## BiAlTeO$_6$ in #163
r²SCAN results
Froehlich coupling parameter of the electron polaron: 2.08
electron polaron binding energy: 123 meV
electron polaron mass: 0.75 m0
hole Fröhlich parameter α$_h$: 2.39
h⁺ polaron binding energy: 142 meV
polaron-renormalized hole effective mass: 1.1 m0

## ZnInRhO$_4$ in #74
r²SCAN results
centroid of the Zn-projected phonon DOS: 173 1/cm
centroid of the In-projected phonon DOS: 181 1/cm
centroid of the Rh-projected phonon DOS: 253 1/cm
centroid of the O-projected phonon DOS: 464 1/cm

## Sr$_2$FeSbO$_6$ in #12
r²SCAN+U and HSE06 results
electronic contribution to the dielectric constant: 4.26
vibrational part of the static dielectric constant: 17.4
refraction index: 2.06
birefringence: 0.014
normal-incidence reflectivity from ε$_∞$: 0.121
electronic polarizability α$_e$: 15.5 Å³ per formula unit

## swedenborgite NaBe$_4$SbO$_7$, T/K = 600
r²SCAN results
lattice heat conductivity: 6.7 W/(m·K)
isotopically pure lattice thermal conductivity: 6.8 W/(m·K)
lattice thermal conductivity of a polycrystal with 100 nm grains: 5.1 W/(m·K)
lattice contribution to the thermal diffusivity: 1.6 mm²/s
volumetric specific heat at constant volume: 4.10 MJ/(m³ K)
heat-capacity-weighted mean anharmonic linewidth relative to frequency (%): 3.6